DFT results

otherwise clean germanium (001)-(2×1) surface, reaction SH* → S* + H* (decomposition of an adsorbed fragment; the group's H moves to a surface Ge atom that is two bonds from its site, and its S atom bonds to a surface Ge atom that is bonded to its site) at the two atoms of one dimer (Ge-SH and Ge-H), 2.56 nm² simulation cell by rev-vdW-DF2//r2SCAN+rVV10 (remark: not checked against measurements) → ΔE_rxn -0.01 eV